DFT results

| formula | symmetry | case | functional | remark | result |
|---|---|---|---|---|---|
| tetragonal rutile SnO2 | - | defect pair of substitutional Ta on the Sn site and substitutional Ga on the Sn site, charge +1, spin 1/2, about Cs symmetry, nucleus: Ta with 6 O at 1.90 to 2.06 Å, part of the defect, 4.83 Å from the atom with the most spin | PBEsol on HSE06 geometries | transition-metal guests' couplings missed their lab check; the isotropic part lacks core polarization | ¹⁸¹Ta anisotropic hyperfine parameter b (A∥ = a + 2b) 0.05 MHz |
| amorphous oxide with a metal composition of In:Ga:Zn = 3:1:1 | - | nearest metal to an H on metal at an O vacancy holding one H (charge +1) | HSE06 ΔSCF on r²SCAN geometries | not checked against measurements; a learned potential made the glass; without the cell's charged background, about 0.2 eV higher per unit of positive charge | average Zn 2p chemical shift at 6 zinc sites from the mean zinc binding energy in the defect-free film 0.30 eV; minimum Zn 2p core-level binding-energy shift over 6 Zn sites (relative to the Zn mean in the defect-free film) 0.00 eV; ΔBE(Zn 2p) relative to the Zn mean in the defect-free film (max of 6 Zn sites) 0.63 eV |
| perovskite BaTiO3 with 1 In_Ti and 1 Ta_Ti substitutions in 8 formula units | - | most favorable arrangement found, cell and ions relaxed, space group Cm (No. 8), referred to pseudo-cubic axes a ≤ b ≤ c | LDA | not checked against measurements | unit-cell dimension a 3.977 Å; unit-cell edge length b 3.977 Å; lattice parameter c 4.027 Å; cell volume per formula unit 63.70 Å3; mean bridging-anion bond angle between neighbouring octahedra 174.3 deg; max(abs(α − 90°), abs(β − 90°), abs(γ − 90°)) 0.1 deg |
| Ru solute at the fcc Rh Σ5 (001) twist boundary | - | substitutional at Rh site, 1.38 solute atoms/nm² | r2SCAN | - | min. Ru-Rh interatomic distance, d_min 2.61 Å; QTAIM (Bader) atomic charge of the Ru solute 0.25 e; extra boundary-normal displacement of the grains compared with the clean boundary (positive = expansion) -0.01 Å |
| gaseous TiCl3(dmae) | - | name: trichloro(2-dimethylaminoethoxo)titanium | ωB97M-V without VV10//ωB97X-D3(BJ) | not checked against measurements | isotropic static electronic polarizability 20.9 Å3 |
| splitting of surface-bound SiH3Cl into surface-bound SiH2Cl and H on the Ni/Si-terminated (111) face of NiSi already carrying 8.6 CO adsorbates per square nanometer | - | supercell area of 1.16 nm² | harmonic transition-state theory on optB88-vdW//rev-vdW-DF2 | the same calculation in rev-vdW-DF2 missed its lab check on clean surfaces' barriers; the surface itself rearranges | log10 of the forward rate constant in s⁻¹ at 200 °C -0.2; log10 of the forward rate constant in s⁻¹ at 300 °C 1.8; log10 of the forward rate constant in s⁻¹ at 400 °C 3.2; log10 of the reactive sticking coefficient at 300 °C, neglecting site blocking by the layer -9.3 |
| Al2O3 (amorphous, 7.2 surface OH per nm²) | - | O atom (bonded to C, and to Al of the surface; accepting an H bond from O) of intact adsorbed 2,2,6,6-tetramethyl-3,5-heptanedione (enol), 0.45 nm⁻² coverage | r²SCAN ΔSCF on r²SCAN+rVV10 geometries | not checked against measurements; one small patch, and a learned potential made the glass; the surface is metastable, as it has a lower form | core-level O 1s binding-energy shift (relative to O bonded to C in gaseous Hthd) 0.60 eV; initial-state part of the O 1s shift (relative to O bonded to C in gaseous Hthd) 1.29 eV; final-state (screening) part of the O 1s shift (relative to O bonded to C in gaseous Hthd) -0.69 eV |
| m-ZrO2 | - | substitutional Se on the O site, charge -1, spin 1/2, on the O site with 3 Zr at a mean 2.09 Å, about C1 symmetry, nucleus: O with 4 Zr at 2.14 to 2.28 Å, 2.14 Å from the atom with the most spin | PBEsol on HSE06 geometries | - | isotropic part of the ¹⁷O hyperfine tensor 2.28 MHz; ¹⁷O dipolar hyperfine coupling T (A∥ = a_iso + 2T) -5.20 MHz; ¹⁷O NQCC -0.39 MHz; spin-up minus spin-down electron count in the atom's Voronoi cell 0.061 electrons |
| non-crystalline In-Ga oxide of metal composition In:Ga = 1:5 | - | O atom (neighbours Ga at 1.87 Å (which has 4 O), Ga at 1.90 Å (4 O), Ga at 2.03 Å (4 O); 2.38 Å from the defect) at an O vacancy (charge 0; the missing O was bonded to 1 In and 2 Ga; nearest metals Ga at 1.4 Å, In at 1.7 Å, Ga at 2.6 Å, Ga at 3.5 Å and Ga at 3.5 Å) | LAK ΔSCF on r²SCAN geometries | not checked against measurements; a learned potential made the glass; includes a lasting rearrangement of the glass | O 1s chemical shift in binding energy, referenced to the average of all O sites in the defect-free film -0.15 eV |
| amorphous Al2O3 on amorphous InGaZnO4 | - | O vacancy with added 2 Cl (charge +2; 1.2 Å into the amorphous InGaZnO4 from the interface; nearest its centre are Cl at 1.0 Å, Cl at 2.0 Å and O at 2.0 Å) in a stack | PBEsol on HSE06 geometries | atoms' shifts narrowly missed their lab check; one small model of the interface; includes a wider rearrangement of the stack | initial-state O 1s BE with the defect minus that without it, for one atom 2.0 Å from the defect center 2.97 eV; initial-state Al 2p BE with the defect minus that without it, for one atom 2.1 Å from the defect center 1.26 eV; initial-state O 1s BE with the defect minus that without it, for one atom 2.5 Å from the defect center 0.58 eV; initial-state Ga 2p BE with the defect minus that without it, for one atom 2.7 Å from the defect center 0.39 eV; initial-state O 1s BE with the defect minus that without it, for one atom 2.9 Å from the defect center 0.57 eV; initial-state Zn 2p BE with the defect minus that without it, for one atom 3.1 Å from the defect center 0.83 eV |
| Al1 Sc1 | Pm-3m, #221 | free-standing [100] NW (diameter 0.47 nm), wire stoichiometry Al2Sc, 3 atoms in the 1D unit cell, temperature 300 K, axial current flow | RPBE on rescaled r²SCAN geometries | not checked against measurements; the relaxation wasn't fully converged | Sharvin conductance 2.52 G₀; ballistic conductance normalised to cross-sectional area 1.12 ×10¹⁵ S/m²; ballistic conductance per area normalized to the bulk value 2.95; CRTA conductivity divided by the bulk value at identical τ 2.97; G↑/(G↑ + G↓) in the ballistic limit (↑ = majority spin) 60 % |
| gas-phase dissociation MgCp(SiH3)⁻ → MgCp + SiH3⁻ | - | - | ωB97M-V//ωB97X-D3(BJ) | not checked against measurements | dissociation energy at 0 K 1.39 eV |
| Ga1 N1 | - | defect pair of substitutional Mg on the Ga site and substitutional Fe on the Ga site, charge 0, spin 2, about Cs symmetry, nucleus: Ga with 4 N at 1.93 to 1.96 Å, 3.2 Å from the atom with the most spin, mean of 2 alike | DD-PBE0 on HSE06 geometries | - | ⁶⁹Ga quadrupolar coupling constant CQ 10.5 MHz; spin-up minus spin-down electron count in the atom's Voronoi cell 0.017 electrons |
| non-crystalline Ga-Zn oxide of metal composition Ga:Zn = 2:1 | - | Ga atom (bonded to 4 O; 2.39 Å from the defect) at interstitial H (charge -1; as a hydroxyl; nearest metals Zn at 2.3 Å, Ga at 2.4 Å, Ga at 2.5 Å, Zn at 2.6 Å and Ga at 3.3 Å) | HSE06 on r²SCAN geometries | such values missed their lab check; a learned potential made the glass; it may ionize in a larger cell; metals trap two of the electrons | C_Q(⁷¹Ga) -12.0 MHz |
| non-crystalline In-Ga oxide of metal composition In:Ga = 2:1 | - | In atom (bonded to 5 O; to 6 O without the defect; 3.71 Å from the defect) at interstitial H (charge -1; as H on metal; nearest metals Ga at 1.6 Å, In at 2.3 Å, In at 2.9 Å, In at 3.5 Å and In at 3.6 Å) | LAK on r²SCAN geometries | such values missed their lab check, which had only other elements; a learned potential made the glass; usually not the lowest form at this charge; includes a lasting rearrangement of the glass | ¹¹⁵In C_Q 480 MHz |
| hexagonal SiC (4H, P6₃mc) with 3.0×10²¹ S atoms/cm³ occupying 6.25% of the C positions | - | neutral dopant in a periodic supercell, hexagonal site with 4 Si neighbors, undoped r2SCAN lattice parameters, 3m site symmetry, without SOC | r2SCAN | not checked against measurements; the structure may be peculiar to so small a cell; another form is close in energy, and other methods may prefer it; one dopant per cell can't show mixed charge states | host-band free-carrier count per dopant 0.00 |
| Si2 Zr1 | Cmcm, #63 | Na diffusion by exchange with a vacancy, replacing Si, paired with a vacancy on the Si sublattice, axis lengths c < a < b | optB86b-vdW on r²SCAN geometries | not checked against measurements; activation energies built on it missed their lab check | migration energy along [100] 1.04 eV; upper limit of the migration energy within the (010) plane 1.05 eV; upper bound on the migration barrier for three-dimensional diffusion 1.98 eV; energy of the highest solute–vacancy exchange transition state above the lowest-energy solute–vacancy pair 1.04 eV |
| O-precovered Ru(0001) (0.25 ML, hcp sites, 2×2) | - | W atom (bonded to O and 4 Cl, and to O of the surface) of intact adsorbed WOCl4, 0.99 nm⁻² coverage | RPBE ΔSCF on r²SCAN+rVV10 geometries | not checked against measurements; at best metastable, as a reacted form is lower; less sure for a transition metal in a compound | ΔBE(W 4f7/2) vs. W bonded to O and 4 Cl in WOCl4(g) (adsorbate-free surface work function added) -4.22 eV |
| O interstitial near the amorphous HfO2/amorphous In2O3 interface | - | z = 3.1 Å into a-HfO2 (z = 0 at interface 1), nearest bonded atoms 3 Hf at q = 0 and 3 Hf at q = -2 | HSE06 | one site in one model; a metastable level; includes a wider rearrangement of the stack; the defect moves or rebonds away from this site; not converged with the cell's size; its depth differs with its charge; this method missed its lab check; includes rebonding | charge transition level above the a-In2O3 VBM for -1 → -2, at the fixed geometry of the initial charge state 2.49 eV; relaxation energy after the vertical transition from charge -1 to -2 1.78 eV; mass-weighted displacement ΔQ between charge states -1 and -2 17.8 amu^½ Å |
| gas-phase ion-pair formation e⁻ + MoOCl(NMe2) → MoOCl⁻ + NMe2⁺ (rearranged) + e⁻ | - | - | ωB97M-V//ωB97X-D3(BJ) | not checked against measurements; a ground state's spin is unsure | Eth (thermochemical, 0 K) 7.53 eV |
| non-crystalline Ga-Zn oxide of metal composition Ga:Zn = 5:1 | - | O atom (bonded to 3 Ga; 3.41 Å from the defect) at an O vacancy (charge 0; the missing O was bonded to 3 Ga; nearest metals Ga at 1.5 Å, Ga at 1.6 Å, Ga at 2.8 Å, Ga at 3.1 Å and Ga at 3.7 Å) | r2SCAN | such values missed their lab check; a learned potential made the glass | nuclear quadrupole coupling constant C_Q of ¹⁷O 4.75 MHz; asymmetry parameter of the nuclear quadrupole interaction 0.48 |
| pre-reactive complex for gas-phase ligand exchange between SiH2F2 and BH3 to form SiH3F and BH2F | - | multiplicity = 1 | ωB97X-D3(BJ) | - | B–F distance (bond formed in the reaction) 2.94 Å; Mayer bond order (MBO) of the B–F bond created during the reaction 0.00 |
| Mg1 O1 | - | substitutional Au on the Mg site, charge +2, spin 1/2, about D4h symmetry, nucleus: Mg with 6 O at 2.05 to 2.18 Å, 3.04 Å from the atom with the most spin, mean of 8 alike | r²SCAN on HSE06 geometries | - | magnesium-25 quadrupole coupling constant eQV_zz/h 2.73 MHz; spin-up minus spin-down electron count in the atom's Voronoi cell -0.002 electrons |
| Mo/Si-terminated tetragonal MoSi2(110) with one Si atom 4.5 Å below the surface replaced by Zr | - | - | rev-vdW-DF2 | - | height of Zr relative to the top atomic plane of the clean surface -4.44 Å; off-centre displacement of the zirconium atom 0.12 Å; r(Zr–nearest Mo) 2.68 Å; r(Zr–nearest Si) 2.69 Å; AIM atomic charge q_Zr 1.25 e; greatest distance moved by a host atom 0.19 Å |
| [Ce(C7H4O3)(H2O)6]⁺ cation in water | - | square antiprismatic, doublet, ligand bound by 1 carboxyl O and 1 phenolic O; ligand, in any protonation state: salicylate | ωB97M-V/SMD//B3LYP-D4 with no outer waters | - | HOMO level -8.029 eV; ε_LUMO (orbital may be diffuse) 0.292 eV; ΔE_solv (continuum model) -567.2 kJ mol⁻¹; dipole moment relative to the centre of mass 32.25 D |
| gas-phase dissociative ionization e⁻ + Y(NH2)(OEt)2 → Y(OEt)2⁺ + NH2 + 2 e⁻ | - | - | PBE0-D3(BJ)//ωB97X-D3(BJ) | not checked against measurements | Eth (thermochemical, 0 K) 9.25 eV |
| pristine Mo(110) | - | C atom (bonded to N and 3 C; one of 2 alike) of intact adsorbed Mo(NtBu)2(NMe2)2, 0.65 nm⁻² coverage | r²SCAN+rVV10 | at best metastable, as a reacted form is lower | C–N bond length 1.48 Å; d_min(C–C) 1.53 Å; longest C–C bond length 1.54 Å; height relative to the topmost heavy atom of the surface before adsorption 3.5 Å |
| baddeleyite-type HfO2 | - | defect pair of substitutional Y on the Hf site and substitutional C on the O site, charge +2, spin 1/2, on the O site with 3 Hf at a mean 2.08 Å, about C1 symmetry, nucleus: Hf with 6 O at 2.06 to 2.22 Å and 1 C at 2.30 Å, 2.3 Å from the atom with the most spin | PBEsol on HSE06 geometries | - | spin-up minus spin-down electron count in the atom's Voronoi cell 0.098 electrons |
| clean, distorted cubic TaN(100) surface | - | N atom (bonded to 2 C and Zr, and to Ta of the surface; N-C 1.47 to 1.48 Å, N-Zr 2.18 Å, N-surface Ta 2.34 Å) of intact adsorbed Zr(NEtMe)4, 0.65 nm⁻² coverage | r²SCAN ΔSCF on r²SCAN+rVV10 geometries | its lab check passed, but had no case like this; the thin slab distorts; the surface is metastable, as it has a lower form; the slab is probably too thin, so it may be 0.4 eV off; the hole is probably overscreened in this small cell | binding energy of the N 1s photoemission line (zero at the Fermi level, calibrated using one measured line) 399.56 eV; N 1s core-level shift with respect to the substrate line 1.14 eV; relaxation contribution to the N 1s chemical shift with respect to the substrate peak 1.09 eV |
| diamond (C) | - | substitutional Fe atom, charge state +1, S = 1/2, approximately D2d symmetry | DD-PBE0 on HSE06 geometries | - | integrated spin density summed over all C sites -0.14 electrons; integrated spin density summed over all Fe sites 1.14 electrons |
| B2 Hf1 | P6/mmm, #191 | substitutional Sn on the B site | PBEsol on r²SCAN geometries | not checked against measurements; may not be converged with the cell's size | solution energy of Sn relative to bulk Sn and bulk B 7.93 eV |
| clean TiN(100) surface | - | ordered monolayer of the phosphonic acid C11H23O3P (R-PO(OH)2 → RPO3H* + ½ H2, R = undec-10-enyl), surface density 4.48 molecules per nm², 2 in each cell | BEEF-vdW on rev-vdW-DF2 geometries | this kind of calculation missed its lab check; such changes were mostly too negative | ΔWF upon coating 0.83 eV |